Calculations on bulk antipolar orthorhombic (Pbca) HfO2 with one-shot HSE06 on r2SCAN+rVV10 orbitals and geometries (remark: not checked against measurements) yield an energy with respect to the bulk monoclinic (P21/c) phase of 56.9 meV per cation.
Calculations on bulk non-polar orthorhombic (Pbcn) Hf0.5Zr0.5O2 with one-shot HSE06 on r2SCAN+rVV10 orbitals and geometries (remark: not checked against measurements) yield an energy with respect to the bulk monoclinic (P21/c) phase of 82.6 meV per cation.